First-principles data

crystal & space group & functional & result \\
\hline
triclinic Nb$_{10}$Sr$_{22}$O$_{47}$ & P1 & r²SCAN & ⟨V$_{Bader}$⟩(Sr) 17.0 Å³; ⟨V$_{Bader}$⟩(Nb) 10.3 Å³; ⟨V$_{Bader}$⟩(O) 15.9 Å³ \\
orthorhombic Ga$_{2}$Zn$_{2}$Ag$_{7}$ & Imm2 & r²SCAN & ⟨V$_{Bader}$⟩(Ag) 18.1 Å³; ⟨V$_{Bader}$⟩(Zn) 13.5 Å³; ⟨V$_{Bader}$⟩(Ga) 14.8 Å³ \\